r²SCAN predicts that the N2 Ti1 Zr1 (0 1 0) surface [C2/m] (6.2 Å slab) has a calculated band gap of 0.00 eV. N12 gives the Pd1 Yb1 Zn1 (0 0 1) surface [Pnma] (15.6 Å slab) a density of states within about 0.2 eV of the Fermi level of 0.412 states/eV per atom. PET-OMat-S (machine-learned potential) gives Ga1 Ni3 Pt4 [I4/mmm] a lowest optical phonon at the zone centre (negative if imaginary) of 72.68 cm⁻¹. GGA-PBEsol predicts that the (10-10) surface of La4AuAg2Ga [R-3m] (7.6 Å film) has a work function of 3.03 eV. SCAN+rVV10 gives the orthorhombic indium tungstate (1 0 0) surface (13.5 Å slab) an ionization potential of 8.51 eV. DFT-LDA predicts that lead at the tin position in Bi2 Ga2 Sn1 [I4/mmm] (site fraction 1/5) has a density of states within about 0.4 eV of the Fermi level of 0.533 states/eV per atom. r2SCAN+rVV10 predicts that a neutral tantalum-site vacancy in Hf1 Ta2 Te8 Zr1 [P-3m1] (36-atom supercell, referenced to the pure elements) has a formation energy of 1.87 eV. PBEsol+DMFT predicts that copper at the iridium position in Co3 Ir1 Zr2 [R-3m] (site fraction 1/4) has a largest lasting moment of a d shell in the paramagnet of 0.385 μB and a largest instantaneous moment of a d shell of 1.516 μB.